Task: estimate the DFT-PBE result for the (111) surface of fluorite-type CoSi2 [Fm-3m] (15.3 Å film) (remark: doubtful: it includes the strain energy of another functional's geometry).
Answer: surface energy γ 1.48 J m-2

Q: What does MACE-MPA-0 (machine-learned potential) give for a neutral N vacancy in Nb5CN4 [I4/m] (30-atom cell, from the pure elements)?
A: The E_f is 1.09 eV.

Task: estimate the DFT-PBE result for InAl₂N₃ [Cmc2₁, orthorhombic].
Answer: a 9.831 Å, unit cell dimension b 5.654 Å and c 5.250 Å

Q: What does DFT-r2SCAN give for a zirconium-for-tantalum substitution in AgTaS₃ [Cmcm, orthorhombic] (on 1 of 6 sublattice sites) (remark: doubtful: it includes the strain energy of another functional's geometry)?
A: The substitution energy E_sub is -1.13 eV.

Task: estimate the DFT-PBEsol result for the (0 1 0) surface plane of HfZr₃O₈ [Immm, orthorhombic] (6.9 Å slab).
Answer: E_vac − E_VBM 7.41 eV

Task: estimate the DFT-PBE result for the (112̄0) surface plane of PtSeTe [P3m1, trigonal] (9.8 Å slab).
Answer: surface energy γ 0.74 J m-2

Q: What does DFT-PBEsol give for fcc Cu?
A: The a is 3.559 Å.
In the lab, Cu (Fm-3m) shows a = 3.62 Å (293 K).

Task: estimate the DFT (LDA) result for 1T-TaSe₂ (ε_biaxial = -2.25%, strain plane (0001)).
Answer: DOS within ~0.4 eV of E_F 0.442 states/eV per atom